DFT results

When Co4Pt5 (space group I4/mmm) is calculated with EAM (force field), the volume is 13.1 Å³/atom.

When In2TeS (space group Pmn21) is calculated with LDA, the volume is 26.8 Å³/atom.

We ran PET-OMat-S (machine-learned potential) on La2SnZn2 (space group Immm) and found that its volume is 25.9 Å³/atom.

We ran PET-OMAD-S (machine-learned potential) on Rb2LiIrF6 (space group Fm-3m) and found that its volume is 13.9 Å³/atom.